Q: What does r²SCAN molecular dynamics give for the recoil ejection of Cl from the surface of initially bare Cu(111), then modified (added Cl: 4.6 per nm²) (kick along the outward normal to the Cl atom, which has 3 Cl-Cu bonds to the surface and is outermost, 0.66 nm² cell at 0 K, one trajectory after a recoil of 3.74 eV)?
A: The kinetic energy of the Cl along the normal (at 13.36 fs) is 3.05 eV, the kinetic energy of the Cl along the normal (at 25.07 fs) is 2.25 eV, the kinetic energy of the Cl along the normal (at 42.01 fs) is 1.43 eV, the kinetic energy of the Cl along the normal (at 63.47 fs) is 0.88 eV and the kinetic energy of the Cl along the normal (at 85.17 fs) is 0.67 eV.

Task: estimate the r²SCAN+rVV10//rev-vdW-DF2 result for the reaction TaNCl* + H* → TaN* + HCl* on N-terminated ε-TaN(10-11) (remark: the same calculation in rev-vdW-DF2 missed its lab check; only an estimate, as no saddle converged; a reactant or product has no intact minimum).
Answer: activation barrier from the separately adsorbed reactants 3.60 eV